Calculated properties

We ran PBE on CoCu₂ (space group #225) and found that its net magnetic moment μ is 0.51 μ_B/atom. We ran PBE+U on CsCoNiF₆ (space group #74) and found that its net magnetic moment μ is 0.22 μ_B/atom.